| crystal | space group | case | experimental value | functional | remark | result |
|---|---|---|---|---|---|---|
| PdCoO2 delafossite | - | Na dopant on a Pd site (Na_Pd), 1/7 substitution | - | vdW-DF2 | - | density of states within about 0.4 eV of the Fermi energy 0.513 states/eV per atom |
| rhombohedral CaZnSbH(11-20) surface | R3m | 8.6 Å thick film | - | BLYP+D3(BJ) | - | surface energy γ 0.92 J/m² |
| Ti6PdAu | Pm-3 | - | - | LDA | - | density of states within about 0.4 eV of the Fermi energy 1.262 states/eV per atom |
| cubic Ca6Sn2NS | Fm-3m | - | - | r²SCAN | - | density of states within about 0.4 eV of the Fermi energy 0.474 states/eV per atom |
| rhombohedral Rb3PoH | R-3m | neutral H vacancy (V_H), calculated in a cell of 35 atoms | - | DSH | - | calculated largest energy gap near the Fermi level 1.763 eV; calculated energy separation between the highest filled and lowest empty states 1.513 eV; total spin magnetic moment of the cell 1 Bohr magnetons; largest on-site spin moment 0.019 Bohr magnetons |
| trigonal Ca2NiC2(010) surface | P-3m1 | 8.9 Å thick film | - | r²SCAN | - | work function 3.01 eV |
| B2 RhAl | Pm-3m | - | - | HSE06 | - | density of states within about 0.4 eV of the Fermi energy 0.202 states/eV per atom |
| Ti | P6/mmm | (10-11) surface, 15.9 Å film | Ti (P63/mmc): work function = 4.33 eV (approximate) | r2SCAN+rVV10 | - | work function 4.11 eV |
| BaCoGa6 | P4/mmm | Zn substituting for Ga (next to 5 Ga), 8.33% Zn | - | vdW-DF-cx | - | density of states within about 0.4 eV of the Fermi energy 0.526 states/eV per atom |
| tetragonal Ti6TaMoCu4 | I4/mmm | - | - | HSE06 | - | density of states within about 0.4 eV of the Fermi energy 0.955 states/eV per atom; highest Gamma-point phonon wavenumber of the calculated cell 267.1 cm^-1 |
| In2Al3BAs6 | Cm | Ga substituting for In (site 2 of 2), 1 in 6 | - | PET-MAD-S 1.6 (machine-learned potential) | - | energy of substitution -0.34 eV |
| orthorhombic ZrGe2Si3N8 | Imm2 | O dopant on a N site (O_N) (next to 1 Ge and 3 Si), 1/16 substitution | - | r²SCAN | - | lattice constant a 5.795 angstrom; lattice constant b 5.890 angstrom; unit cell dimension c 8.182 angstrom; avg. dopant–NN distance (4 neighbors) 2.229 angstrom; change in cell volume per atom 2.047 % |
| monoclinic Ag2HgSiOTe2Se | Cm | - | - | BEEF-vdW | - | effective mass of electrons 0.13 m0 |
| Co3CuAl3 | R3m | Hg substituting for Al (next to 6 Al and 6 Co), 8.33% Hg | - | r²SCAN | doubtful: the result may have an error that comes from the set-up or the analysis | total spin magnetic moment of the cell 17.25 Bohr magnetons |
| Co3CuAl2 | P3m1 | - | - | PBEsol | - | volume 11.6 A^3/atom |
| Sc2CoSiGe | C2/m | (010) surface, 7.8 Å film | - | GAM | - | density of states within about 0.2 eV of the Fermi energy 1.006 states/eV per atom |